First-principles data

formula  system  method  remark  result
F diffusion along the Σ13 (31-40)[0001] symmetric tilt grain boundary in hcp Ru  -  r2SCAN  this method missed its lab check  activation energy for diffusion along [0001] (including any defect formation energy) 1.19 eV; activation energy for diffusion along [57̄20] (including any defect formation energy) 1.87 eV; minimum activation energy over directions, referenced to bulk diffusion -0.75 eV; activation enthalpy of s·δ·Dgb relative to volume diffusion, lowest-energy direction -2.61 eV
grain boundary diffusion of Al along the Σ7 (321)[1̄11] symmetric tilt boundary in fcc Rh  -  RPBE  the same calculation in r2SCAN missed its lab check  activation energy for diffusion along [1̄11] (including any defect formation energy) 1.73 eV; activation energy for diffusion along [14̄5] (including any defect formation energy) 1.73 eV; minimum activation energy over directions, referenced to bulk diffusion -1.48 eV; activation enthalpy of s·δ·Dgb relative to volume diffusion, lowest-energy direction -1.62 eV
Pd diffusion along the coincidence interface of Cu(111) with N-terminated TiN(111)  matched at 4:3 surface cells, rotated by 30°, TiN strained by -2.4% and -2.4%  r2SCAN  this method missed its lab check; an idealized interface  activation energy for diffusion along [1̄01] (including any defect formation energy) 1.35 eV; activation energy for diffusion along [12̄1] (including any defect formation energy) 1.35 eV; minimum activation energy over directions, referenced to bulk diffusion -0.72 eV; activation enthalpy of s·δ·Dgb relative to volume diffusion, lowest-energy direction -0.71 eV
Cu diffusion along the Σ19 (331)[1-10] symmetric tilt grain boundary in fcc Al  -  RPBE  the same calculation in r2SCAN missed its lab check  activation energy for diffusion along [11̄0] (including any defect formation energy) 0.18 eV; activation energy for diffusion along [116̄] (including any defect formation energy) 1.05 eV; minimum activation energy over directions, referenced to bulk diffusion -0.96 eV; activation enthalpy of s·δ·Dgb relative to volume diffusion, lowest-energy direction -1.25 eV